Within DFT-PBEsol, InAl₃Sb₂As₂ [No. 160] (on the lattice of InGa3Sb2As2) is found to have a lowest ω_opt(Γ) (< 0 if imaginary) of 36.72 cm⁻¹.